Calculated properties

Formula, System, Functional, Remark, Result
AlHCl₂ adsorbed on the Al/Sc termination of Al₃Sc(111), -, optB88-vdW//rev-vdW-DF2, the same calculation in rev-vdW-DF2 missed its lab check on binding energies, harmonic free energy of adsorption at 10 Pa (200 °C) -0.47 eV; harmonic free energy of adsorption at 10 Pa (300 °C) -0.22 eV; harmonic free energy of adsorption at 10 Pa (400 °C) 0.03 eV
gas-phase reaction SbF3 + NH3 → SbF2(NH2) + HF, -, PBE0-D3(BJ), not checked against measurements, reaction enthalpy at 298 K 55.4 kJ/mol; reaction entropy at 298 K and 1 bar 11 J/(mol K)
low-density amorphous InGaZnO₄ (4.75 g/cm³), "O atom (bonded to 1 In, 1 Ga and 1 Zn; 3.41 Å from the defect) at interstitial H (charge -1; as H on metal; nearest metals Ga at 1.5 Å, In at 3.0 Å, Ga at 3.2 Å, Ga at 3.4 Å and Ga at 3.5 Å)", LAK on r2SCAN geometries, "such values missed their lab check; a learned potential made the glass; usually not the lowest form at this charge; the sign means little, as η is near 1", quadrupole coupling C_Q of ¹⁷O -3.50 MHz
a vacancy of Pb at the 180° domain wall on (110) in tetragonal PbTiO3, "with a and b clamped to SrTiO3, charge -2, defect at (0, 0, 0) of the non-polar parent's cell, one defect per 91 Å² of wall", HSE06 on r2SCAN+rVV10 geometries, "not checked against measurements; uncorrected for its images' field, which can attract the wall", binding energy to the wall (positive if they attract) 0.117 eV; size of its energy difference between the two domains 0.001 eV
the aqueous cleavage of the Si-Si bond of Si(GeH3)(SiH3)(OH)-SiH3 (a cluster model of SiGe) by F⁻, "3 further explicit waters, etchant at 1 mol/L, associative path", PBE0-D3(BJ)/SMD//B3LYP-D4, this method missed its lab check; the change with temperature is unreliable, "log10 of the Eyring rate per bond in s⁻¹ (80 °C, 1 mol/L of etchant) 0.3"
amorphous Al2O3 with 7.2 OH per nm², "reaction O-H* + MoO2Cl2 → O-MoO2Cl* + HCl at a full inhibitor layer of aniline (bound by aniline + OH* → C6H6N* + H2O; 4.5 per nm²), 1.11 nm² cell, gas at 10 Pa", transition-state theory on optB88-vdW//r2SCAN+rVV10, not checked against measurements; an unconfirmed saddle; one patch of a glass that a learned potential made; the slab has a lower form; with estimated vibrations, "log10 of the net rate per site in s⁻¹, ignoring competing reactions (250 °C) -15.4; log10 of the net rate per site in s⁻¹, ignoring competing reactions (400 °C) -12.0; log10 of the net rate per site in s⁻¹, ignoring competing reactions (550 °C) -9.8"
five-coordinate site of α-AlF₃(011̄2), "ligand transfer F* + SiCl2(CH3)2 → Cl* + SiFCl(CH3)2, which hands Cl to a top Al atom (originally bonded to 5 F), 1.92 nm² cell", ωB97M-V//r2SCAN+rVV10, not checked against measurements, "adsorption energy before reaction (negative if bound) -1.00 eV; reaction energy (from the separated reactants to the adsorbed products, before desorption) -1.21 eV"
gas-phase DEA reaction e⁻ + SbCl → Sb + Cl⁻, -, CCSD(T)//ωB97X-D3(BJ), not checked against measurements, thermochemical threshold energy at 0 K -0.54 eV